DFT results

HSE06 on r2SCAN geometries gives an In atom (bonded to 5 O; 3.67 Å from the defect) at interstitial H (charge -1; as H on metal; nearest metals In at 1.9 Å, In at 2.0 Å, In at 3.6 Å, In at 3.7 Å and In at 3.7 Å) in low-density amorphous InGaZnO$_4$ (5.53 g/cm³) (remark: such values missed their lab check, which had only other elements; a learned potential made the glass; usually not the lowest form at this charge) a ¹¹⁵In C_Q of -147 MHz.